DFT results

Within HSE06 hybrid DFT, a substitutional Be impurity at the Si site in zircon (ZrSiO4) is found to have a distance from the Be atom to its nearest neighbour, O (charge +2) of 1.44 Å, a displacement of the Be atom from the lattice site (charge +2) of 0.43 Å, a distance from the Be atom to its nearest neighbour, O (charge +1) of 1.47 Å, a displacement of the Be atom from the lattice site (charge +1) of 0.44 Å, a distance from the Be atom to its nearest neighbour, O (charge 0) of 1.58 Å and a displacement of the Be atom from the lattice site (charge 0) of 0.19 Å.